First-principles data

DFT (r2SCAN) predicts that cubic aluminum arsenide (AlAs) [F-43m] (relaxed [100] tensile loading at a fixed hydrostatic pressure of −2 GPa, stress and strain measured from equilibrium at that pressure) has a length of the most stretched Al–As bond at 0% tensile strain of 2.480 angstrom, a length of the most stretched Al–As bond at 1% tensile strain of 2.484 angstrom, a length of the most stretched Al–As bond at 2.5% tensile strain of 2.489 angstrom, a length of the most stretched Al–As bond at 5% tensile strain of 2.500 angstrom, a length of the most stretched Al–As bond at 7.5% tensile strain of 2.513 angstrom and a length of the most stretched Al–As bond at 10% tensile strain of 2.527 angstrom.